Calculated properties

Al2Ga3Mn5 in C2/m, AFM stacking of FM (010) layers
functional: r2SCAN meta-GGA
net magnetic moment μ: 0.0 μB/atom

Sn2CdCuO6 in R3
functional: AM05
net magnetic moment μ: 0.1 μB/atom

MoV3O8 in C2/m
functional: vdW-DF-C09
net magnetic moment μ: 0.4 μB/atom

Co6TiGe3Si3 in P3m1, -1% equibiaxial strain in (0001)
functional: DFT (PBE)
net magnetic moment μ: 0.0 μB/atom